a-HfO2 substrate with 6.7 OH per nm² after the Ru(DMBD)(CO)3 precursor has reacted to give surface-bound Ru(DMBD)(CO)2 and free CO, H2 adsorbed, cell footprint 1.19 nm²
functional: r2SCAN+rVV10
remark: one patch of a glass that a learned potential made; the precursor's own reaction is doubtful
closest approach of the molecule's H to any surface Hf atom: 2.85 Å